Simulation summary

compound & symmetry & case & functional & density of states within about 0.4 eV of the Fermi energy [states/eV per atom] \\
\hline
C2 Ge1 Pb3 & P3m1 & neutral germanium vacancy, supercell of 24 atoms & r²SCAN & 0.237 \\
Ba2 O13 Ti6 & C2/m & chlorine atom occupying an oxygen lattice site (site 1 of 7), x_Cl = 3.85% & GGA-PBE & 0.237 \\